Task: estimate the r²SCAN+rVV10 shifted to the HSE06 gap result for Rb3YNp2Te6 [C2/m].
Answer: RI at 589 nm (close to the ab-plane normal) 2.60, principal refractive index at 589 nm (30° from a) 2.92 and index of refraction at 30° to the b-axis for a wavelength of 589 nm 3.57

Task: estimate the r2SCAN result for Zn6Al [P4/nbm].
Answer: resistivity–mean free path product along the worst axis 11.2 ×10⁻¹⁶ Ω m²

Q: What does r2SCAN give for Ca3Cu3(PO4)4 [P2_1/c]?
A: The closest P–O contact distance is 1.51 Å, the closest Cu–O contact distance is 1.90 Å and the closest Ca–O contact distance is 2.28 Å.

Q: What does r2SCAN give for LiRaRhF6 [P312]?
A: The rhodium electric field gradient (Vzz) is 0.37 ×10²¹ V/m², the (Vxx − Vyy)/Vzz at the Rh site is 0.00, the fluorine electric field gradient (Vzz) is 13.5 ×10²¹ V/m² and the (Vxx − Vyy)/Vzz at the F site is 0.14.

Task: estimate the r2SCAN result for Co5RuGa6 [Cmmm].
Answer: resistivity–mean free path product along the worst axis 27.0 ×10⁻¹⁶ Ω m²

Q: What does r²SCAN+U+rVV10 shifted to the HSE06 gap give for TlZnCrCl6 [P312]?
A: The index of refraction at 589 nm for light polarized perpendicular to the c-axis is 1.96 and the index of refraction for c-polarized light (589 nm) is 1.99.

Task: estimate the r²SCAN+rVV10 result for Ba3SrIr [Cc].
Answer: total spin mag. moment incl. SO coupling 0.26 μB per formula unit

Q: What does r2SCAN give for ScPdGa5 [P4/mmm]?
A: The atomic volume is 17.2 A^3/atom.

Task: estimate the r2SCAN result for RbH2AsO3Se [Cm].
Answer: effective electron mass at 9° to the c direction 0.39 m_0, electron effective mass along the b axis 0.75 m_0 and me* at 9° from the (100) plane normal 0.79 m_0

Task: estimate the r²SCAN+rVV10 result for NpBr3 [P6_3/m].
Answer: c-axis electron effective mass 45 m_0

Task: estimate the r²SCAN+U shifted to the HSE06 gap result for CoMnAsO6 [C2/c].
Answer: long-wavelength index of refraction 2.51, high-frequency dielectric constant 6.30, 589 nm refractive index 3.15, long-wavelength refractive-index anisotropy 0.164, refractive-index anisotropy at 589 nm 1.020 and direct absorption edge (α = 1 μm⁻¹) 2.16 eV

Task: estimate the r²SCAN+rVV10 result for Ni2Se [Cmcm].
Answer: net magnetic moment μ 0.00 μ_B/atom